crystal & space group & case & functional & r2SCAN BTE lattice thermal conductivity along c at 300 K [W/(m K)] \\
\hline
Be3TeSe2 & Cc & temperature: 300 & r2SCAN+rVV10 & 44.27 \\